Computed values

crystal & space group & case & method & V/N [A^3/atom] \\
\hline
ScAlN2 & I41/amd, No. 141 & (110) biaxial strain, ε = -3% & r²SCAN & 10 \\